DFT results

LaTiGa4 (P6/mmm) by GGA-PBEsol (remark: doubtful) => a-axis length 4.364 angstrom
Ta3NiSi4 (Pm), ε_biax = -1.5% in the (001) plane by GGA-PBEsol => a-axis length 4.821 angstrom, lattice constant b 3.687 angstrom, unit-cell parameter c 6.574 angstrom, density 10.32 g/cm3, average nearest-neighbour interatomic distance 2.382 angstrom, shortest center-to-vertex distance in the Ni coordination polyhedron 2.192 angstrom
Co4PtGe (P-6m2) by MACE-MPA-0 (machine-learned potential) => formation energy 0.03 eV per atom
Mg2PBr (P3m1), ε_biax = -2.4% in the (0001) plane by SevenNet-l3i5 (machine-learned potential) => lowest q = 0 optical phonon frequency ν_opt (minus sign if imaginary) 73.28 cm-1
AgCo3 (Pm-3m) by MACE-MPA-0 (machine-learned potential) (remark: without LO-TO splitting) => highest Γ-point phonon frequency 222 cm-1
W2Mo2SeTe7 (Pm), ε_biax = -1% in the (001) plane by rev-vdW-DF2 => DOS within ~0.4 eV of EF 0.292 states/eV per atom
ordered Sn0.5Ge0.5S2 (P-3m1), [11-20]–[0001] shear strain: +1.12% by mBJ (remark: doubtful) => me* 0.51 mₑ
yttrium(III) oxide (R-3c) by GLLB-SC => orientationally averaged effective hole mass (harmonic average) 2.546 mₑ